## NbAs (No. 109), free-standing (001) slab, 0.59 nm thick,, asymmetric slab of 4 atomic layers, Nb-terminated top surface with an ordered F adlayer at 8.3 atoms/nm², T = 300 K, transport along the lower-conductance in-plane <100> direction, projected onto atomic spheres
r2SCAN results
remark: magnetic here, unlike the bulk, perhaps spuriously; functionals differ widely on its moments
relative contribution of adsorbed fluorine to the ballistic conductance: 3.9 %
relative contribution of atomic layer 1 from the top (niobium) to the ballistic conductance: 48.7 %
relative contribution of atomic layer 2 from the top (arsenic) to the ballistic conductance: 5.6 %
relative contribution of atomic layer 3 from the top (niobium) to the ballistic conductance: 26.9 %
relative contribution of atomic layer 4 from the top (arsenic) to the ballistic conductance: 14.9 %

## Ru (P63/mmc), free-standing 1.07 nm thick (0001) film, 5 atomic layers, 300 K, current along [11-20], by projection on atomic spheres
r2SCAN results
layer-resolved ballistic conductance fraction (layer 1 from the top): 25.5 %
layer-resolved ballistic conductance fraction (layer 2 from the top): 15.9 %
layer-resolved ballistic conductance fraction (layer 3 from the top): 17.1 %